Simulation summary

Q: What does r2SCAN+rVV10 give for a free-standing (001) film of 6 cation layers cut from θ (C2/m) Al2O3 (indexed on a 11.8 × 2.9 × 5.6 Å cell, 2×1 cell, with 3 H2O taken up on each face per 34 Å² cell) (remark: not checked against measurements)?
A: The energy relative to bulk corundum (α phase, R-3c) and isolated H2O at 0 K is -6.6 meV per cation and the energy of the crystal that it was cut from relative to the bulk α (corundum, R-3c) phase is 76.9 meV per cation.

Task: estimate the HSE06 at r2SCAN's lattice result for the aluminum-hydrogen pair (Al_Si–H_i) in 4H-carborundum (4H polytype, charge 0, Cs symmetry, local vibrational mode: the 2nd highest of 4, a bend or wag of H across its bond to C).
Answer: harmonic frequency 1347 cm-1

Task: estimate the r²SCAN result for W at the coincidence interface of Rh(111) with Ti-terminated TiN(111) (one solute atom per 1.00 nm², matched at 16:13 surface cells, rotated by 13.9°, TiN strained by -0.4% and -0.4%) (remark: this method missed its lab check; an idealized interface, with no sites tried inside the TiN; the conductor would break within itself first).
Answer: Rice-Wang ΔW_sep per solute, solute retained on the cleaved Rh surface (< 0 embrittling) -0.58 eV and areal change in interface separation energy caused by the solute, solute left on the Rh surface -0.09 J/m^2

Q: What does r²SCAN give for the Σ5 (001) twist grain boundary in fcc Ag (remark: this method missed its lab check)?
A: The EGB is 0.452 J/m^2 and the grain-boundary free volume per unit area is 0.34 Å.

Q: What does transition-state theory on r2SCAN+rVV10 give for one H2O molecule in hydrogenated amorphous silicon (a-Si:H) containing 10% hydrogen (H12Si108 supercell) (at the migration bottleneck of one glass model, centred 0.65 Å from the nearest atom before gas insertion, tightest contact 1.57 Å from guest H to host H) (remark: not checked against measurements; a learned potential made the glass; may hold only below about 10^4 Pa; for the intact gas, which may also react with the glass; what the saddle joins is unconfirmed; uncertain by an order of magnitude or more; a real film may be far more permeable)?
A: The log10(P in mol/m/s/Pa) for the given cell, dilute-gas regime, 25 °C is -39.3.

Task: estimate the DFT-LDA result for Pca2₁ ZrO2 with Gd on 3.12% and Nb on 3.12% of the cation sites (zero external stress, single Zr30GdNbO64 SQS cell, lowest-lying free (unconstrained) switching path found, 32-f.u. cell) (remark: not checked against measurements).
Answer: ΔEsw (switching barrier) 27.1 meV per formula unit

Task: estimate the ωB97M-V//r2SCAN+rVV10 with a CCSD(T) cluster correction result for the etch step (*O)3Si(OH) + HF(g) → (*O)2SiF(OH) + *OH (HF breaking the Si-O back bond, with a neighbouring group of the surface as the proton's relay) on amorphous SiO2 (4.1 OH/nm²) (four-coordinate silicon site, initial bond distances to oxygen 1.60, 1.63, 1.64 and 1.64 Å, 1.45 nm² cell) (remark: r2SCAN+rVV10 missed its lab check on barriers; a higher saddle may lie on the way; a lower path may exist; one patch of a glass that a learned potential made; one site of one small amorphous model; the saddle covers only a later part of the step; the surface is metastable, as it has a lower form).
Answer: activation energy Ea, referenced to the adsorbed state 2.55 eV and TS energy relative to separated reactants 1.98 eV

Q: What does r2SCAN+rVV10 give for TiCl4 on GaAs(110) where each outermost Ga holds one OH and each outermost As holds one H (adsorbed as the whole molecule, 0.74 per square nanometre) (remark: not checked against measurements; the surface is metastable, as it has a lower form; at best metastable, as a reacted form is lower in r2SCAN+rVV10)?
A: The adsorption energy E_ads (negative = exothermic) is -1.17 eV.

Q: What does r2SCAN+rVV10 give for a free-standing (001) film of 6 cation layers cut from polar orthorhombic (Pca21) ZrO2 (polar axis c, with 1 × (OH⁻ added on the positive face and H⁺ added on the negative face) per 27 Å² cell) (remark: not checked against measurements)?
A: The Δd_1,2/d_bulk (cation layers counted from the positive-polarization face) is -4.0 %, the Δd_2,3/d_bulk (cation layers counted from the positive-polarization face) is -0.6 %, the Δd_3,4/d_bulk (cation layers counted from the positive-polarization face) is -0.6 %, the Δd_4,5/d_bulk (cation layers counted from the positive-polarization face) is 0.4 % and the Δd_5,6/d_bulk (cation layers counted from the positive-polarization face) is -1.3 %.

Task: estimate the optB88-vdW//rev-vdW-DF2 result for *AlH(CH3)2Cl + *RhCl2 → *Al(CH3)2Cl + *RhHCl2 on the mixed Al/Rh-terminated RhAl(110) surface (remark: the same calculation in rev-vdW-DF2 missed its lab check; a bond is so stretched that an adsorbate may be little more than its pieces; close to its periodic image, so may depend on the cell's size; only an estimate, as no saddle converged; further bonds break past the saddle).
Answer: activation energy Ea (reference: reactants adsorbed separately) 0.74 eV

Task: estimate the ωB97X-D3(BJ) result for the transition state of the gas-phase protolysis SiH3N(CH3)2 + CH3OH → SiH2(N(CH3)2)(OCH3) + H2 (singlet path).
Answer: d(H–H) of the forming bond 1.14 Å and Mayer bond order of the forming H-H bond 0.37

Task: estimate the ωB97X-D3(BJ) result for gaseous CS2 (name: carbon disulfide).
Answer: ZPE 0.195 eV

Q: What does ωB97X-D3(BJ) give for the gas-phase oxidative addition Ir(acac) + H2O → IrH(acac)(OH) (acac: acetylacetonate)?
A: The Hirshfeld atomic charge q(Ir) in the product is 0.27 e.

Task: estimate the r2SCAN on r2SCAN+rVV10 geometries result for a free-standing (011) slab of polar orthorhombic (Pca21) HfO2 with 8 cation layers (bulk polarization along c, 1×2 supercell, OH⁻ on the positive termination and H⁺ on the negative one, each at a coverage of 3 per 74 Å² cell) (remark: not checked against measurements; it may have no barrier to the lower form; sensitive to the arrangement of H; only metastable).
Answer: vacuum level on the side the polarization points toward minus that on the opposite side 2.23 eV

Q: What does GGA-PBEsol give for the Al adatom on Al-terminated A15 Mo3Al(110) (bulk-terminated, minimum-surface-energy termination) (remark: the same calculation in r2SCAN missed its lab check on pure metals' adatoms; this ideal face wouldn't be stable in equilibrium)?
A: The diffusion barrier Em along [001] is 0.84 eV and the migration barrier perpendicular to [001] is 1.34 eV.

Task: estimate the r2SCAN+rVV10 result for the reaction Si-H + HF → Si-F + H2 of one molecule with one Si-H bond in amorphous SiN:H containing 20 at.% hydrogen (modeled as Si44N62H26) (one representative scissile bond of 1.49 Å, first coordination shells: 1 H and 3 N around the attacked Si, 1 Si around the leaving H) (remark: the glass is a bond-switching model).
Answer: zero-point energy correction to the pre-reaction complex energy (relative to the free gas and the empty glass) 0.06 eV, ZPE correction to the TS energy (relative to the gas-phase molecule and the empty glass) -0.05 eV and ΔZPE of reaction (free gas + empty glass → reacted glass + gas-phase by-product) -0.15 eV

Task: estimate the r²SCAN result for interstitial P in TiSi (Pnma) (remark: not checked against measurements).
Answer: ΔEf relative to the most stable P site (Ti-rich limit set by E_f = 0 for a native defect) 5.63 eV, ΔEf relative to the most stable P site (Si-rich limit set by E_f = 0 for a native defect) 2.15 eV and ΔEf relative to the most stable P site (midpoint chemical potentials) 3.88 eV

Q: What does r2SCAN+rVV10//rev-vdW-DF2 give for CHCHC(CHC)CHCH* + O* → CHCHC(CHC)CHC* + OH* on Co(0001) (remark: not checked against measurements; its magnetic state may differ from rev-vdW-DF2's)?
A: The reaction energy with each species adsorbed separately is 0.23 eV.

Q: What does r²SCAN give for wurtzite ZnO containing 25 at.% beryllium relative to total cations ((0001) film, equibiaxial strain -3%, one SQS realization, cell contents Zn36Be12O48) (remark: not checked against measurements; functionals disagree widely)?
A: The electromechanical coupling factor kt² is 1.0 %.

Q: What does PBE0-D3(BJ)//ωB97X-D3(BJ) give for the gas-phase dissociative electron attachment e⁻ + GaCl2(NEt2) → GaCl(NEt2)⁻ + Cl (remark: not checked against measurements)?
A: The thermochemical threshold at 0 K is 2.03 eV.

Task: estimate the r2SCAN+rVV10 result for wurtzite GaN containing 33.3 at.% yttrium relative to total cations ((0001) thin film, 0% epitaxial strain, one Ga32Y16N48 SQS supercell, lowest unconstrained path found for ferroelectric switching of 48 f.u.) (remark: not checked against measurements).
Answer: ΔEsw (switching barrier) 50.5 meV per formula unit

Q: What does PBE0-D3(BJ)//ωB97X-D3(BJ) give for the gas-phase dissociative ionization e⁻ + SnMe(NH2)2 → Sn(NH2)2 + CH3⁺ + 2 e⁻ (remark: not checked against measurements)?
A: The thermochemical threshold at 0 K is 10.90 eV.

Task: estimate the transition-state theory on r2SCAN+rVV10 result for the reaction Ru(EtCp)2 → C14H17Ru* + H* (by C-H scission; Ru(EtCp)2 = bis(ethylcyclopentadienyl)ruthenium) at a full inhibitor layer of 1-octanethiol (bound by OctSH → C8H17S* + ½ H2; 6.1 per nm²) on pristine Cu(111) (1.48 nm² slab cell, gas phase at 10 Pa) (remark: not checked against measurements; a structure isn't fully relaxed; a surface atom is drawn up, over an unknown barrier; from a constrained structure, not a true saddle; with estimated vibrations).
Answer: log10 of the prefactor of the reaction from the adsorbed state in s⁻¹ at 250 °C 13.9 and log10[k(250 °C)/s⁻¹] for the adsorbed precursor state reacting -75.5

Task: estimate the r2SCAN ΔSCF result for an O atom (bonded to 2 Al at 1.82 to 2.02 Å and 1 Ti at 1.86 Å; bonded to the added Al; 2.0 Å into the amorphous Al2O3 from the electrode's outer plane) at Al on Ti's site (2.0 Å into the amorphous Al2O3 from the electrode's outer plane) in a stack of TiN(001)/amorphous Al2O3/TiN(001) with an excess of 5.2 O atoms nm⁻² (remark: atoms' shifts narrowly missed their lab check; one small model of the interface; the stack has a lower, rebuilt form; includes a wider rearrangement of the stack; atoms move off their sites).
Answer: EB(O 1s, with defect) − EB(O 1s, same atom without defect) 0.98 eV